Q: What does transition-state theory on HSE06-D3(BJ)//r²SCAN+rVV10 give for the reaction MoO2Br* + H2 → MoHOBr(OH)* on methylated amorphous SiO2 (a model of SiOCH), with 2.8 Si-CH3 and 1.4 OH per nm², carrying the product of O-H* + MoO2Br2 → O-MoO2Br* + HBr (1.45 nm² cell, gas at 10 Pa) (remark: not checked against measurements; one patch of a glass that a learned potential made; the slab may have a lower form; with estimated vibrations)?
A: The log10 of the rate constant of the reaction from the adsorbed state in s⁻¹ (250 °C) is -5.2.

Task: estimate the transition-state theory on ωB97M-V//r²SCAN+rVV10 result for the reaction Ru(tmm)(CO)3 → Ru(tmm)(CO)2* + CO (Ru(tmm)(CO)3 = tricarbonyl(trimethylenemethane)ruthenium) at a full inhibitor layer of butyltrihydroxysilane (bound by Si(nBu)(OH)3 + NH2* → SiC4H11O3* + NH3; 3.4 per nm²) on amorphous Si3N4 with 4.3 NH2 and 4.3 NH per nm² (1.16 nm² cell, gas at 10 Pa) (remark: not checked against measurements; from a constrained structure, not a true saddle; its edge-sharing tetrahedra may be unusually reactive; one patch of a glass that a learned potential made; the slab has a lower form; with estimated vibrations).
Answer: log10 of the rate constant of the reaction from the adsorbed state in s⁻¹ (250 °C) -25.6

Q: What does transition-state theory on optB88-vdW//r²SCAN+rVV10 give for the reaction O-[C4H12NSi]* + WF6 → O-WF5* + [C4H12NSi]F at a full inhibitor layer of bis(dimethylamino)dimethylsilane (bound by SiMe2(NMe2)2 + H* → SiC4H12N* + C2H7N; 1.8 per nm²) on amorphous Al2O3 with 7.2 OH per nm² (1.11 nm² cell, gas at 10 Pa) (remark: not checked against measurements; an unconfirmed saddle; one patch of a glass that a learned potential made; the slab has a lower form; with estimated vibrations)?
A: The log10 of the rate constant of the reaction from the adsorbed state in s⁻¹ (400 °C) is 1.5.